Computed values

compound & case & functional & remark & result \\
\hline
Cl at the Σ7 (321)[1̄11] symmetric tilt grain boundary in bcc Mo & solute coverage of one atom per 0.93 nm² & r²SCAN & not checked against measurements & solute energy at the most stable free-surface site on either side of the fracture, relative to substitutional solution in bulk Mo (negative = segregates) -6.67 eV \\
F at the Mo/TaN coincidence phase boundary, (110) plane of Mo against the Ta-terminated (0001) plane of WC-type TaN & one solute per 1.05 nm² of interface, lattice-matched at 15:14 surface cells with a 0.4° twist, mismatch strain of 1.4% and -0.7% taken up by TaN & r²SCAN & not checked against measurements; an idealized interface, with no sites tried inside the TaN; the host has moments that may be an artifact & E_seg,FS (solute, bulk Mo substitutional site to TaN fracture surface, negative if bound) -6.29 eV \\
S at the Mo(110)/TiN(001) coincidence interface & one solute per 0.84 nm² of interface, lattice-matched at 12:10 surface cells with a 26.2° twist, mismatch strain of -1.9% and -4.1% taken up by TiN & r²SCAN & not checked against measurements; an idealized interface, with no sites tried inside the TiN; the fracture surfaces are metastable & E_seg,FS (solute, bulk Mo substitutional site to TiN fracture surface, negative if bound) -2.52 eV \\
Ru at the Mo(110)/β-Si₃N₄(0001) coincidence interface & one solute per 1.05 nm² of interface, lattice-matched at 15:2 surface cells with a 19.5° twist, mismatch strain of 3.6% and 1.5% taken up by Si₃N₄ & r²SCAN & not checked against measurements; an idealized interface, with no sites tried inside the Si3N4; the fracture surfaces are metastable & solute segregation energy to the free Mo fracture surface relative to a substitutional site in bulk Mo (negative if bound) -0.63 eV \\